Simulation summary

According to rev-vdW-DF2, In(EtCp) adsorbed on bare Cu(111) (non-dissociative adsorption, θ = 1.14 nm⁻²) has a shortest adsorbate–surface In–Cu distance of 2.65 Å.